C vacancy near the interface of SiO2 on 4H-SiC(11-20), 0.8 Å into the 4H-SiC from interface 2, at a site bonded to 1 O + 3 Si; TASK (remark: one site in one model; one charge is only metastable; the defect moves or rebonds away from this site; includes a wider rearrangement of the stack; the same calculation in HSE06 missed its lab check); (0/-1) charge transition level above the VBM of 4H-SiC: 3.62 eV
H2S adsorbed on fluorinated rutile GeO2(110), with 5.6 terminal F and 5.6 bridging F per nm², coverage 0.93 per nm², intact; r²SCAN+rVV10; surface distortion energy: 0.01 eV; E_def(adsorbate): 0.00 eV; interaction energy between the distorted adsorbate and distorted surface: -0.32 eV; nonlocal correlation contribution to the adsorption energy (dispersion): -0.13 eV; change in zero-point vibrational energy on adsorption: 0.04 eV; highest harmonic wavenumber of the adsorbate: 2701 cm⁻¹